First-principles data

[hybrid DFT (HSE06)] ordered In0.5Al0.5Cl2 [P21/c]: theoretical least direct gap = 5.07 eV, theoretical band gap with spin-orbit coupling = 4.99 eV
[hybrid DFT (HSE06)] Al3H6B2C3P5O20 [P21]: theoretical least direct gap = 6.72 eV, density = 2.23 g/cm³